First-principles data

When a Ti$_{5}$TaCo$_{6}$(010) slab (space group No. 65) (12.5 Å thick film) is calculated with DFT (PBEsol), the WF is 4.2 eV.

When the (100) surface of Sr2NiO3Cl (space group P4/nmm) (9.5 Å film) is calculated with hybrid DFT (HSE06), the WF is 5.0 eV.

We ran DFT (r2SCAN) on the (101) surface of Y5Zn (space group P4/mmm) (10.2 Å film) and found that its WF is 3.0 eV.

When a Sc$_{2}$SbBi(010) slab (space group No. 57) (7.2 Å thick film) is calculated with DFT (r2SCAN), the WF is 4.6 eV.

We ran DFT-LDA on a VW$_{3}$(110) slab (space group No. 225) (6.6 Å thick film) and found that its WF is 4.7 eV.

We ran hybrid DFT (HSE06) on a (100) slab of FeB (iron monoboride) (space group No. 63) (4.2 Å thick film) (remark: doubtful) and found that its WF is 4.3 eV. As measured, FeB (Pnma) has a work function of 3.6 eV.

When a (11-20) film of Ru2Co2NiAl5 (about 8 Å thick (on the ordered crystal's own axes), with Si for the outermost Al) is calculated with DFT (PBEsol), the WF is 5.1 eV.

We ran DFT (r2SCAN) on the (010) surface of TaNbN (space group P21/m) (7.7 Å film) and found that its WF is 3.6 eV.

When a CaInAs(100) slab (space group No. 129) (12.5 Å thick film) is calculated with hybrid DFT (HSE06) (remark: doubtful), the WF is 3.9 eV.

We ran hybrid DFT (HSE06) on a (001) film of MgIn8 (about 10 Å thick, with Ga for the outermost In) (remark: doubtful) and found that its WF is 4.0 eV.

We ran r2SCAN+SOC on an Y$_{4}$Ru$_{2}$Ag(0001) slab (space group No. 166) (7.7 Å thick film) and found that its WF is 2.6 eV.

When a film, in (100) orientation, of Pd$_{2}$ZnIn$_{2}$ (thickness t ≈ 10 Å (ordered-cell indices), Tl substitution at the outermost In sites) is calculated with r2SCAN-L, the WF is 4.2 eV.

When a CaAuAl$_{2}$(001) slab (space group No. 63) (3.5 Å thick film) is calculated with hybrid DFT (HSE06), the WF is 3.8 eV.

We ran hybrid DFT (HSE06) on a Sc$_{3}$Cu(100) slab (space group No. 62) (9.2 Å thick film) and found that its WF is 2.7 eV.

When a SrAu$_{3}$(10$\bar{1}$0) slab (space group No. 166) (12.1 Å thick film) is calculated with hybrid DFT (HSE06), the WF is 3.7 eV.

When a Co$_{2}$PdSi$_{2}$(100) slab (space group No. 127) (9.9 Å thick film) is calculated with r2SCAN+rVV10 (remark: doubtful: the cells may be in different spin or electronic states, so their differences needn't come from the stated change), the WF is 4.9 eV.

When a CoPdP(100) slab (space group No. 129) (5.3 Å thick film) is calculated with TM, the WF is 4.9 eV.

We ran DFT (r2SCAN) on a (001)-oriented monoclinic K2IrCl2Br4 surface (space group C2/m) (11.7-Å-thick slab) and found that its WF is 6.0 eV.

We ran DFT (r2SCAN) on an Y$_{3}$AlSe$_{2}$(001) slab (space group No. 71) (19.0 Å thick film) and found that its WF is 2.7 eV.

When a Pd$_{2}$Ga$_{2}$Al(0001) slab (space group No. 164) (10.3 Å thick film) is calculated with DFT (r2SCAN), the WF is 4.4 eV.

We ran hybrid DFT (HSE06) on an ordered Ba$_{0.5}$Ca$_{0.5}$(100) slab (space group No. 129) (9.3 Å thick film) and found that its WF is 2.5 eV.

We ran r2SCAN+rVV10 on a SrCa$_{2}$Zn$_{3}$(110) slab (space group No. 123) (10.4 Å thick film) and found that its WF is 3.1 eV.

We ran DFT (r2SCAN) on an Ir$_{8}$Co(100) slab (space group No. 139) (4.0 Å thick film) and found that its WF is 4.9 eV.

When a Cu$_{2}$SnP$_{2}$(11$\bar{2}$0) slab (space group No. 164) (5.7 Å thick film) is calculated with DFT (r2SCAN), the WF is 4.6 eV.